r2SCAN predicts that Pt₂SO (space group Fmmm, #69) has a longitudinal sound velocity vl (polycrystalline) of 4.257 km s⁻¹, a transverse sound velocity vt of the polycrystalline aggregate of 1.762 km s⁻¹ and a Debye temperature from elastic wave velocities of 237.4 K. PBEsol predicts that Al₄P₂AsSb (space group Amm2, #38) has a longitudinal sound velocity vl (polycrystalline) of 6.130 km s⁻¹, a transverse sound velocity vt of the polycrystalline aggregate of 3.422 km s⁻¹ and a Debye temperature from elastic wave velocities of 398.3 K. PBEsol gives NiAs-type AlAs (space group P63/mmc) a longitudinal sound velocity vl (polycrystalline) of 5.447 km s⁻¹, a transverse sound velocity vt of the polycrystalline aggregate of 2.791 km s⁻¹ and a Debye temperature from elastic wave velocities of 354.8 K. When AlAs (F-43m) is measured, the longitudinal speed of sound is 5.7 km/s (approximate, derived from GaAs/AlAs superlattice line frequencies with elastic model, along growth axis, Raman folded acoustic phonons). When AlAs (cubic, F-43m) is measured, the Debye temperature is 417 K (300 K). PBEsol gives SnAg₂Co₃ (space group C2/m, #12) a longitudinal sound velocity vl (polycrystalline) of 4.395 km s⁻¹, a transverse sound velocity vt of the polycrystalline aggregate of 1.976 km s⁻¹ and a Debye temperature from elastic wave velocities of 272.8 K. PBEsol gives Al₂GaInSb₃As (space group Cm, #8) a longitudinal sound velocity vl (polycrystalline) of 4.281 km s⁻¹, a transverse sound velocity vt of the polycrystalline aggregate of 2.382 km s⁻¹ and a Debye temperature from elastic wave velocities of 258.0 K. SevenNet-0 (machine-learned potential) gives Sr2RuInO6 (space group Fm-3m) (remark: not the ground state) a longitudinal sound velocity vl (polycrystalline) of 6.144 km s⁻¹, a transverse sound velocity vt of the polycrystalline aggregate of 3.000 km s⁻¹ and a Debye temperature from elastic wave velocities of 419.6 K. PBEsol gives Mg₃HgTeSe₃ (space group Amm2, #38) a longitudinal sound velocity vl (polycrystalline) of 3.679 km s⁻¹, a transverse sound velocity vt of the polycrystalline aggregate of 1.732 km s⁻¹ and a Debye temperature from elastic wave velocities of 190.4 K. PBEsol gives GaNi₄Sc (space group Cmmm, #65) a longitudinal sound velocity vl (polycrystalline) of 6.034 km s⁻¹, a transverse sound velocity vt of the polycrystalline aggregate of 3.222 km s⁻¹ and a Debye temperature from elastic wave velocities of 457.3 K. PBEsol predicts that Sc₃La₂P₄As (space group Imm2, #44) has a longitudinal sound velocity vl (polycrystalline) of 5.584 km s⁻¹, a transverse sound velocity vt of the polycrystalline aggregate of 3.083 km s⁻¹ and a Debye temperature from elastic wave velocities of 365.2 K. PBEsol predicts that Pd₃Ca₂ (space group Immm, #71) has a longitudinal sound velocity vl (polycrystalline) of 4.326 km s⁻¹, a transverse sound velocity vt of the polycrystalline aggregate of 2.137 km s⁻¹ and a Debye temperature from elastic wave velocities of 261.1 K. HSE06 gives MoWIrNi (space group Fmmm) a longitudinal sound velocity vl (polycrystalline) of 5.679 km s⁻¹, a transverse sound velocity vt of the polycrystalline aggregate of 3.040 km s⁻¹ and a Debye temperature from elastic wave velocities of 421.0 K. HSE06 predicts that Zn₂Cd₂Mg₂Se₃S₃ (space group P1, #1) has a longitudinal sound velocity vl (polycrystalline) of 4.558 km s⁻¹, a transverse sound velocity vt of the polycrystalline aggregate of 2.274 km s⁻¹ and a Debye temperature from elastic wave velocities of 262.2 K. PBEsol predicts that SnHgNa₂Se₂S₂ (space group C2, #5) has a longitudinal sound velocity vl (polycrystalline) of 2.813 km s⁻¹, a transverse sound velocity vt of the polycrystalline aggregate of 1.240 km s⁻¹ and a Debye temperature from elastic wave velocities of 136.7 K. PBEsol predicts that SrAs₂Se₃S (space group P1, #1) has a longitudinal sound velocity vl (polycrystalline) of 2.665 km s⁻¹, a transverse sound velocity vt of the polycrystalline aggregate of 1.301 km s⁻¹ and a Debye temperature from elastic wave velocities of 144.6 K. PBEsol predicts that Al₄YCd (space group Immm, #71) has a longitudinal sound velocity vl (polycrystalline) of 5.370 km s⁻¹, a transverse sound velocity vt of the polycrystalline aggregate of 2.989 km s⁻¹ and a Debye temperature from elastic wave velocities of 368.5 K. PBEsol gives SnZn₂Se₂S₂ (space group C2, #5) a longitudinal sound velocity vl (polycrystalline) of 3.751 km s⁻¹, a transverse sound velocity vt of the polycrystalline aggregate of 2.166 km s⁻¹ and a Debye temperature from elastic wave velocities of 250.4 K.